formula, space group, theory, remark, result
CoGeS3, I41/amd, r²SCAN, -, largest atomic moment 1.92 μB; magnetisation 0.00 T; size of the spin polarisation at Fermi level 0.00 %; lead of parallel spins over the best other order -186 meV per magnetic atom
GaCoBiO6, P321, r2SCAN+U+rVV10, -, largest atomic moment 0.88 μB; magnetisation 0.00 T; lead of parallel spins over the best other order -8 meV per magnetic atom
VCuBiO5, P21/c, r2SCAN+rVV10, the magnetic order is undecided, largest atomic moment 0.67 μB; magnetisation 0.11 T; lead of parallel spins over the best other order -0.6 meV per magnetic atom
Zn2Co3Mg, P6/mmm, r²SCAN, -, largest atomic moment 1.77 μB; magnetisation 0.67 T; size of the spin polarisation at Fermi level 49 %; lead of parallel spins over the best other order 35 meV per magnetic atom
Al2Fe2ZnCu2Te8, Cmm2, r2SCAN+rVV10, -, largest atomic moment 3.40 μB; magnetisation 0.00 T; lead of parallel spins over the best other order -355.5 meV per magnetic atom
Tc2K3O4F3, I4/mmm, r²SCAN, -, largest atomic moment 1.35 μB; magnetisation 0.00 T; lead of parallel spins over the best other order -244 meV per magnetic atom
Li4Mn3Cr(PO4)4, Pm, HSE, the magnetic order is undecided, largest atomic moment 4.25 μB; magnetisation 0.04 T; lead of parallel spins over the best other order -12 meV per magnetic atom
AuFe2As, P21/m, r2SCAN+rVV10, the magnetic order is undecided, largest atomic moment 2.94 μB; magnetisation 1.08 T; size of the spin polarisation at Fermi level 24 %